Simulation summary

Q: What does HSE give for the AlGa3InSb5 (010) surface (space group Cm, no. 8) (d_slab = 6.6 Å)?
A: The calculated bandgap is 0.6 eV.

Task: estimate the GGA-PBEsol result for a neutral gallium monovacancy in GaIr7 (space group Fm-3m, no. 225) (32-atom supercell) (remark: doubtful).
Answer: density of states N(E) averaged over approximately E_F ± 0.4 eV 0.842 states/eV per atom